Task: estimate the PET-OMat-S (machine-learned potential) result for tetragonal Re2MoO9 [I4/mmm] (I4/mmm atomic arrangement with 56% mixed pairs).
Answer: configurational energy (P4/mmm ordering taken as zero) 0.856 meV per atom